Calculated properties

compound & symmetry & case & functional & remark & result \\
\hline
Y2NiP & Amm2 & - & WC & - & volume 19.6 Å^3/atom \\
Hf$_{2}$TaNbO$_{8}$(100) surface & Cmm2 & thickness t = 10.2 Å & PBEsol & doubtful: a label or description may not fit the structure that was computed & specific surface energy 0.85 J/m^2 \\
Rh2PtIn & I4/mmm & (100) surface, 4.0 Å film & HSE06 & - & work function Φ 4.77 eV \\
Fe$_{7}$Pt$_{6}$ & R$\bar{3}$m & - & BEEF-vdW & doubtful: it includes the strain energy of another functional's geometry & formation energy per atom -0.11 eV per atom \\
Zr$_{5}$Sb$_{3}$S & P$\bar{3}$1m & neutral Zr-site vacancy (17-fold site), 54-atom simulation cell & OFR2 & - & density of states within about 0.4 eV of the Fermi energy 0.566 states/eV per atom \\
Fe$_{2}$Pd$_{5}$Au & Pbam & neutral Au-site vacancy, 32-atom cell, μ$_{i}$ = μ$_{i}$(pure element) & r²SCAN+rVV10 & doubtful: it includes the strain energy of another functional's geometry & E$_{f}$ 1.71 eV \\
GaSnBi & Cm & - & LDA & doubtful: the k-mesh, or the interpolation on it, may be too coarse & volume 24.7 Å^3/atom \\
WAl$_{5}$ & P6$_{3}$22 & As substituting for Al (site 3 of 3), As doping level: 10% & TASK & - & density of states within about 0.4 eV of the Fermi energy 0.252 states/eV per atom \\
Sr$_{4}$Mg$_{3}$Al(110) surface & P4/mmm & thickness t = 8.6 Å & r2SCAN & doubtful & density of states within about 0.2 eV of the Fermi energy 1.024 states/eV per atom \\
Sc$_{8}$C$_{2}$O(110) surface & C2/m & thickness t = 16.8 Å & LDA & - & work function Φ 3.07 eV \\
YbCuSb & P6$_{3}$/mmc & neutral Yb-site vacancy, 24-atom simulation cell & MVS & doubtful & density of states within about 0.4 eV of the Fermi energy 0.343 states/eV per atom \\
PbSnTeS & Pmmm & - & AM05 & doubtful: it includes the strain energy of another functional's geometry & energy of mixing ΔE$_{mix}$ (reference states: PbSnS$_{2}$ and PbSnTe$_{2}$, both in space group P4/mmm) 82.33 meV/atom \\
HfAgGe$_{2}$(101) surface & P4/nmm & thickness t = 10.7 Å & HSE06 & - & computed band gap 0.00 eV \\
CoCu$_{5}$Sn$_{6}$ & R$\bar{3}$ & Mn substituting for Cu (site 1 of 3), sublattice concentration 1/20 & HISS & - & density of states within about 0.4 eV of the Fermi energy 0.281 states/eV per atom; highest spin moment of any atom 4.095 μ_B \\
Sc4RhGa3 & P4/mmm & (110) surface, 9.3 Å film & r²SCAN+SOC & - & work function Φ 3.91 eV \\
orthorhombic copper metagermanate & - & - & LAK & not the ground state & highest spin moment of any atom 0.713 μ_B \\